- Zr2CBi2 (No. 166): r2SCAN+rVV10 crystal density 8.98 g/cm3, ΔE vs. competing phases 9 meV per atom, cohesion energy 5.63 eV atom⁻¹, DOS(EF) 0.32 per eV per atom
- CoTaTe2 (P21/c): optB88-vdW crystal density 8.90 g/cm3, ΔE vs. competing phases 85 meV per atom, DOS(EF) 0.47 per eV per atom